- PbHfS3 in Pnma: HSE06+D3 net spin moment 0.0 μB/atom
- Cu(NH3)Cl in I213: DFT-r2SCAN net spin moment 0.0 μB/atom